Calculated properties

compound & space group & system & method & remark & result \\
\hline
amorphous 4:2:3 indium-gallium-zinc oxide & - & Ga atom (bonded to 4 O; 2.92 Å from the defect) at interstitial H (charge -1; as a hydroxyl; nearest metals Ga at 2.4 Å, Zn at 2.5 Å, Ga at 2.8 Å, Ga at 2.9 Å and In at 3.0 Å) & LAK on r²SCAN geometries & such values missed their lab check; a learned potential made the glass; it may ionize in a larger cell; metals trap two of the electrons, and in HSE06 such forms are almost never as stable as charge +1; includes a lasting rearrangement of the glass; the sign means little, as η is near 1 & ⁷¹Ga C_Q 10.0 MHz \\
o-Hf$_{0.5}$Zr$_{0.5}$O$_2$(100)/a-SiO$_2$ heterostructure & - & Si atom (bonded to 3 O at 1.55 to 1.56 Å; 2.1 Å from the defect's centre; 3.9 Å into the amorphous SiO2 from the interface) at an O vacancy (charge +2; 2.1 Å into the amorphous SiO2 from the interface) in a stack & HSE06 ΔSCF & atoms' shifts narrowly missed their lab check; one small model of the interface; the alloy is an ordered stand-in; includes a wider rearrangement of the stack; the frozen core made Si's shifts 12% too large in test molecules & silicon 2p binding energy minus its average over the interior of the amorphous SiO$_2$ lacking the defect 2.62 eV \\
[Au(NH$_2$OH)(H$_2$O)]+ in water & - & linear, singlet, ligand bound by 1 amine N, protonated at O on N; ligand, in any protonation state: hydroxylamine & ωB97M-V/SMD//B3LYP-D4 with no outer waters & - & Wiberg bond order of the Au–N(amine) bond 0.45; gold–water Wiberg bond order (WBO) 0.29 \\
Al on Ga's site with added F near the interface of amorphous Al2O3 on amorphous InGaZnO4 & - & 0.4 Å into the amorphous InGaZnO4 from interface 1 & DFT (r2SCAN) & one site in one model; includes a wider rearrangement of the stack; not checked against measurements & fluorine binding energy (positive when bound, relative to the free atom) for a charge-conserving reaction at q = 0 2.28 eV; binding energy E$_b$ referenced to an isolated F atom, positive for a bound state, for the Fermi level at the valence band maximum of amorphous InGaZnO$_4$ 3.28 eV; energy gain on capture of a free F atom (positive if bound), Fermi level at the centre of the a-InGaZnO$_4$ gap 2.85 eV; dissociation energy for release of a free F atom, E$_F$ = E$_{CBM}$ of a-InGaZnO$_4$ 3.61 eV \\
anatase TiO2 & I41/amd & Hf on Ti's site & hybrid DFT (HSE06) & this charge state isn't settled & nearest-neighbor Hf-O distance (charge state +2) 1.97 Å; magnitude of the Hf displacement from its lattice site for defect charge +2 0.07 Å; nearest-neighbor Hf-O distance (charge state 0) 2.02 Å; magnitude of the Hf displacement from its lattice site for defect charge 0 0.00 Å \\
C2H6 adsorbed on Mo(110) & - & - & r²SCAN+rVV10//rev-vdW-DF2 & the same calculation in rev-vdW-DF2 missed its lab check & energy of adsorption (negative = exothermic) -0.32 eV; formation energy referenced to gas-phase CH$_4$ and H$_2$ 0.48 eV \\
shorted FeCAP made of (001)-oriented Pca21 Hf$_{0.5}$Zr$_{0.5}$O$_2$ and (111)-oriented, titanium-terminated TiN electrodes & - & 8 cation planes thick, ordered alloy, at -2% biaxial strain, rock-salt TiN strained to fit the film, abrupt single-domain model, polarization counted from cubic fluorite & r²SCAN+rVV10 & this method missed its lab check; includes any change in the interface's bonding & ferroelectric modulation of the electron barrier height (polarisation away from minus towards the electrode) 0.43 eV; electron barrier for polarization away from the electrode minus that for polarization toward it, with the difference scaled to a thick film 0.47 eV; effective charge-screening length l$_{eff}$ 0.034 Å \\
wurtzite Al0.83Sc0.17N with Y on 12.5% of the cation sites & - & stress-free, one quasi-random Al34Sc8Y6N48 cell & DFT (PBEsol) & - & basal-plane static dielectric constant at fixed strain 10.14; static relative permittivity ε$_r$ along c at constant strain 13.69 \\
cubic Sc$_2$O$_3$ & - & Cu$_{\mathrm{i}}$ & G0W0 from r²SCAN + r²SCAN relaxation energies & a lower state may be missing; less sure for a partly filled d or f shell; the host's gap may be too narrow; not converged with the cell's size; not checked against measurements & trap level E$_t$ − E$_v$ (2+/+) 2.04 eV \\
amorphous InGaZnO4 & - & O atom (bonded to 3 In and 1 Zn at 1.98 to 2.19 Å), defect-free, quenched sample 7 & LAK on r²SCAN geometries & such values missed their lab check; a learned potential made the glass & ¹⁷O QCC (C_Q) -2.84 MHz \\
Langmuir–Hinshelwood reaction between MoO$_2$(NH$_2$)Cl$_2$* and H* giving MoO$_2$(NH$_2$)Cl* and HCl* on Mo/N-terminated beta-Mo$_2$N(001) & - & - & harmonic transition-state theory on RPBE//rev-vdW-DF2 & close to its periodic image, so may depend on the cell's size; only an estimate, as no saddle converged & lg(k$_f$/s⁻¹) at 200 °C, site-normalised, unit coverages -4.9; lg(k$_f$/s⁻¹) at 300 °C, site-normalised, unit coverages -1.5; lg(k$_f$/s⁻¹) at 400 °C, site-normalised, unit coverages 0.9; log10 of the backward rate constant in site⁻¹ s⁻¹ at 300 °C and unit coverages 5.5 \\
AlH3(N(CH3)3) adsorbed on Co(0001) & - & - & detailed balance with unit sticking on optB88-vdW//rev-vdW-DF2 & the same calculation in rev-vdW-DF2 missed its lab check on binding energies & log10 k$_{des}$ (s⁻¹) at 200 °C -11.5; log10 k$_{des}$ (s⁻¹) at 300 °C -6.5; log10 k$_{des}$ (s⁻¹) at 400 °C -3.0 \\
a free-standing (101) film of 5 cation layers cut from tetragonal (P42/nmc) HfO2 & - & indexed on a 3.6 × 3.6 × 5.2 Å cell, with 1 HCl taken up on each face per 45 Å² cell & r²SCAN+rVV10 & not checked against measurements; sensitive to the arrangement of H; the k-mesh can miss a band edge & electron affinity E$_{vac}$ − E$_C$ (bulk E$_C$, avg. of both faces) 2.96 eV \\
initially unpassivated aluminum (100) surface with fluorine adsorbed to an areal density of 12.6 atoms/nm² & - & removal of one surface atom as AlF(g), surface area of 1.27 nm² per cell & RPBE//r²SCAN+rVV10 & not checked against measurements; a rebuilt layer, which a real surface needn't reach; an upper bound & ΔE$_{removal}$ at the most favorable site found, with any ligands drawn from the surface 2.00 eV \\
hydrogenated amorphous silicon carbide (SiC:H) with 42% H (modelled as Si40C44H60) & - & reaction Si-CH3 + HF → Si-F + CH4 of one molecule with one Si-CH3 bond, at one 1.88 Å bond picked as typical, with the attacked Si bonded to 4 C, and the leaving C to 3 H and 1 Si at angles of 106°, 108° and 120° to the bond, at the transition state & r²SCAN+rVV10 & the glass is a bond-switching model & imaginary frequency ν‡ with the rest of the glass network frozen 589 cm^-1; Si–C distance for the scissile bond (attacked to departing atom) 2.38 Å; distance between the attacked Si and the F of the molecule 2.38 Å; distance between the F of the molecule and the transferred H 1.30 Å; r(leaving C···transferred H) 1.24 Å \\
amorphous 2:1:1 indium-gallium-zinc oxide & - & O atom (of a hydroxyl; neighbours Zn at 1.91 Å (which has 4 O), Zn at 2.00 Å (3 O); H at 0.979 Å; 0.98 Å from the defect) at interstitial H (charge -1; as a hydroxyl; nearest metals Zn at 2.5 Å, Zn at 2.6 Å, In at 2.6 Å, In at 2.8 Å and Ga at 2.8 Å) & LAK on r²SCAN geometries & such values missed their lab check; a learned potential made the glass; metals trap two of the electrons, and in HSE06 such forms are almost never as stable as charge +1; includes a lasting rearrangement of the glass & ¹⁷O QCC (C_Q) -6.09 MHz; quadrupolar asymmetry parameter η$_Q$ 0.58 \\
amorphous In-Ga oxide (In:Ga = 3:1) & - & In atom (bonded to 5 O; 3.48 Å from the defect) at an O vacancy (charge +2; the missing O was bonded to 2 In and 1 Ga; nearest metals In at 2.5 Å, In at 2.6 Å, Ga at 2.9 Å, Ga at 3.1 Å and In at 3.5 Å) & HSE06 on r²SCAN geometries & such values missed their lab check, which had only other elements; a learned potential made the glass; the sign means little, as η is near 1 & C_Q(¹¹⁵In) -390 MHz \\
reaction Ti(N(CH3)2)2(C2H5)Cl* + H* → Ti(N(CH3)2)2Cl* + C2H6* on Al-terminated Al3Ti(110) & - & - & r²SCAN+rVV10//rev-vdW-DF2 & this method puts whole depositions too far uphill & reaction energy E$_{rxn}$, non-interacting separate adsorbates -0.68 eV \\
Mo(CO)6 on amorphous Si3N4 (4.3 NH2 and 4.3 NH per nm²) & - & 0.86 intact molecules per nm² & HSE06-D3//r²SCAN+rVV10 & not checked against measurements; one small patch, and a learned potential made the glass; the surface is metastable, as it has a lower form; at best metastable, as a reacted form is lower in r2SCAN+rVV10 & adsorption energy, defined as E(adsorbate/surface) − E(surface) − E(free adsorbate) -0.67 eV \\
CH$_3$ adsorbed on Ir(111) already carrying 5.8 CH$_3$C adsorbates per square nanometre & - & in-plane cell area 1.03 nm² & optB88-vdW//rev-vdW-DF2 & the same calculation in rev-vdW-DF2 missed its lab check on clean surfaces & energy of adsorption (negative = exothermic) -2.08 eV; weakening of adsorption relative to the clean surface (positive if weaker) 0.11 eV \\
gas-phase reaction InMe2(OAc) → InMe2 + OAc & - & - & PBE0-D3(BJ) & not checked against measurements & bond strength as the dissociation enthalpy at T = 298 K 423.1 kJ mol⁻¹; reaction entropy at 298 K and 1 bar 178 J/(mol K) \\
ferroelectric orthorhombic ZrO$_2$ & - & Er$_{\mathrm{Zr}}$, optimal growth conditions for doping, Er at -8.12 eV and Zr at -8.99 eV on a chemical-potential scale where the pure elements are 0 & r²SCAN with HSE06 band edges + a polaron self-interaction correction & the guest's 4f shell is frozen; not checked against measurements & E$_f$(q = 0, E$_F$ = E$_{VBM}$) 1.80 eV \\
Ge-for-Ga substitution in a freestanding monolayer of GaSe & - & - & hybrid DFT (HSE06) & - & favored charge state with the Fermi energy at the gap centre 1 e; stable charge state, max. 1 e; lowest stable charge state -1 e \\
aqueous reaction of OH⁻ with [B(OH)F$_2$-OSiH$_3$]⁻ (a cluster representing borosilicate glass) that breaks the B–O bond & - & 3 additional explicit water molecules, 1 M etchant, dissociative pathway & B3LYP-D4/C-PCM & this method missed its lab check; continuum solvation is poor at so high a charge & ΔG at 25 °C from the lower to the upper of the two points defining the ωB97M-V barrier 88.4 kJ mol⁻¹ \\
(101) face of α-cristobalite (SiO$_2$) bearing 4.9 single silanols (≡Si–OH) per square nanometre & - & reaction O-SiHMe2* + H → O-SiHMe(CH2)* + H2 (hydrogen abstraction by a radical; following O-H* + SiH2Me2 → O-SiHMe2* + H2; the grafted Si is bonded to one O of the surface), in-plane supercell area of 1.63 nm² & HSE06-D3(BJ)//r²SCAN+rVV10 & not checked against measurements & reaction energy from separated reactants to separated products 0.04 eV; reaction energy ΔE from non-interacting reactants to adsorbed products, desorption not included 0.01 eV; energy cost of releasing the product molecule from the surface into the gas phase 0.03 eV \\
GaN, layered hexagonal, buckling suppressed by constraint, B dopant on 20.8% of cation sites & - & unstressed, disorder represented by a single Ga$_{38}$B$_{10}$N$_{48}$ quasirandom cell & DFT (PBEsol) & not checked against measurements & total energy relative to the wurtzite structure 403.5 meV per formula unit \\
otherwise clean Si(001)-2×1, with its top layer of Ge & - & reaction CH(CH3)2* → H* + C3H6(g) (β-hydride elimination; the group's β H atom goes to a surface Ge atom that is two bonds from its site) at the two atoms of one dimer (Ge-CH(CH3)2 and Ge-H), in-plane supercell area of 2.36 nm² & transition-state theory on r²SCAN+rVV10 & not checked against measurements; a spin crossing wasn't calculated; a state with two lone dangling bonds may have a lower, spin-polarized form; the products lie above the transition state & base-10 logarithm of the rate constant in s⁻¹ for crossing the activation barrier at 400 °C 1.1; base-10 logarithm of the rate constant in s⁻¹ for crossing the activation barrier at 600 °C 3.9; base-10 logarithm of the rate constant in s⁻¹ for crossing the activation barrier at 800 °C 5.7; base-10 logarithm of the rate constant in s⁻¹ for crossing the activation barrier at 1000 °C 6.9 \\
amorphous Al$_2$O$_3$ film surface with an areal OH density of 7.2/nm² & - & reaction O-H* + AlMe2(OiPr) → O-AlMe(OiPr)* + CH4 (AlMe2(OiPr) = isopropoxodimethylaluminium), A = 1.11 nm² per cell & optB88-vdW//r²SCAN+rVV10 & r2SCAN+rVV10 missed its lab check on barriers; one patch of a glass that a learned potential made; the slab has a lower form & saddle-point energy relative to the isolated reactants -1.82 eV \\
3L MoS$_2$ (AbA CaC AbA) & - & atomic planes listed from the bottom, A/B/C for anions and a/b/c for cations & rev-vdW-DF2 with spin-orbit coupling & not checked against measurements & Γ-point valence band edge referenced to the upper vacuum level -5.622 eV; wavefunction weight on layer 1 from the bottom at the valence band edge E$_v$ 22 %; wavefunction weight on layer 2 from the bottom at the valence band edge E$_v$ 56 %; wavefunction weight on layer 3 from the bottom at the valence band edge E$_v$ 22 %; conduction band minimum at 0.53 of the way along Γ–K relative to the top vacuum level -4.578 eV; projected weight of the lowest-energy conduction band state on layer 1 from the bottom 22 % \\
La3B2N4 & Immm & r2SCAN structure, axes a < b < c & r²SCAN + Boltzmann transport with a constant relaxation time & this method missed its lab check on Hall coefficients for a constant mean free path; a component's sign depends on the scattering that is assumed; so anisotropic that a polycrystal's value can lie far from the mean & ordinary R$_H$ at 295 K (H ∥ a, low-field limit, negative if electron-like) -16.7 ×10⁻¹⁰ m³/C; 295 K ordinary Hall coeff. (low field, B along b, − for electrons, + for holes) 7.50 ×10⁻¹⁰ m³/C; initial slope dρ_H/dB of the ordinary Hall resistivity at 295 K for B ∥ c (negative if electron-like) -2.23 ×10⁻¹⁰ m³/C; directional mean of the ordinary Hall coefficient for ω$_{cτ}$ ≪ 1 at 295 K (R$_H$ < 0 for electrons) -3.80 ×10⁻¹⁰ m³/C \\
a single Ag adatom at a B step (with a triangular microfacet) of Ag(111) & - & - & transition-state theory on RPBE with r²SCAN+rVV10's prefactor & the same calculation in r2SCAN+rVV10 missed its lab check on barriers; only a scale, as the barrier is under 3 kT & on-terrace surface-diffusion hopping rate per path at 25 °C 1.5e+11 s⁻¹; on-terrace surface-diffusion hopping rate per path at 100 °C 2.3e+11 s⁻¹; on-terrace surface-diffusion hopping rate per path at 250 °C 3.9e+11 s⁻¹; on-terrace surface-diffusion hopping rate per path at 400 °C 5.1e+11 s⁻¹ \\
polar Pca2₁ phase of HfO$_2$ with 3.12 cat.% Y and 3.12 cat.% Ta & - & zero stress, single Hf$_{30}$YTaO$_{64}$ SQS, lowest-energy unconstrained switching path found, 32 f.u. reversed & DFT-LDA & not checked against measurements & energy barrier to polarisation reversal, ΔE$_b$ 57.5 meV per formula unit \\